DFT results

PBEsol+D3 gives ZnMgC in F4̄3m (superlattice period 1 + 1) a polycrystalline transverse sound velocity of 4.401 km/s and a θ_D from elastic constants of 634.9 K.
WC predicts that WRuO₄ in Cmmm (superlattice period 1 + 1) has a polycrystalline transverse sound velocity of 3.482 km/s and a θ_D from elastic constants of 525.7 K.
r2SCAN gives MgZrCo2Ni2 in Imm2 (1 + 1 superlattice) (remark: doubtful) a polycrystalline transverse sound velocity of 2.777 km/s and a θ_D from elastic constants of 391.5 K.
PBEsol predicts that ordered YIn₀.₅Ga₀.₅CO in P3m1 (superlattice period 1 + 1) has a polycrystalline transverse sound velocity of 3.627 km/s and a θ_D from elastic constants of 493.6 K.
optB88-vdW gives ordered Sr₀.₅Ca₀.₅GeN in P4mm (superlattice period 1 + 1) a polycrystalline transverse sound velocity of 2.897 km/s and a θ_D from elastic constants of 365.9 K.
PBEsol predicts that MgAl2Se2S2 in C2 (1 + 1 superlattice) has a polycrystalline transverse sound velocity of 2.566 km/s and a θ_D from elastic constants of 297.9 K.
PBEsol gives ordered Cr₂Al₀.₅Ga₀.₅ in P4/mmm (superlattice period 1 + 1) (remark: doubtful) a polycrystalline transverse sound velocity of 4.054 km/s and a θ_D from elastic constants of 581.3 K.
PBEsol gives ordered Sn₀.₅Ge₀.₅S₂ in I4̄ (superlattice period 1 + 1) a polycrystalline transverse sound velocity of 1.714 km/s and a θ_D from elastic constants of 192.7 K.